{"compound": "Li₃₁GdCO₇Cl₁₆", "space_group": "P4mm, No. 99", "method": "a learned potential, on a structure that the potential relaxed and DFT didn't", "MLIP-relaxed volume (no DFT relaxation) [Å³ per atom]": 13.68, "MLIP formation energy (MLIP-relaxed structure, no DFT relaxation) [eV atom⁻¹]": -1.944, "MLIP energy above competing phases (MLIP-relaxed structure, no DFT relaxation) [meV per atom]": 74}
{"compound": "WNiB", "space_group": "Pnma, No. 62", "method": "a learned potential, on a structure that the potential relaxed and DFT didn't", "MLIP-relaxed volume (no DFT relaxation) [Å³ per atom]": 10.21, "MLIP formation energy (MLIP-relaxed structure, no DFT relaxation) [eV atom⁻¹]": -0.338, "MLIP energy above competing phases (MLIP-relaxed structure, no DFT relaxation) [meV per atom]": 16}
{"compound": "KTl₃C₂", "space_group": "Immm, No. 71", "method": "a learned potential, on a structure that the potential relaxed and DFT didn't", "MLIP-relaxed volume (no DFT relaxation) [Å³ per atom]": 23.76, "MLIP formation energy (MLIP-relaxed structure, no DFT relaxation) [eV atom⁻¹]": -0.045, "MLIP energy above competing phases (MLIP-relaxed structure, no DFT relaxation) [meV per atom]": 33}
{"compound": "TaNi5S2", "space_group": "I4/mmm", "method": "a learned potential, on a structure that the potential relaxed and DFT didn't", "MLIP-relaxed volume (no DFT relaxation) [Å³ per atom]": 13.95, "MLIP formation energy (MLIP-relaxed structure, no DFT relaxation) [eV atom⁻¹]": -0.373, "MLIP energy above competing phases (MLIP-relaxed structure, no DFT relaxation) [meV per atom]": 110}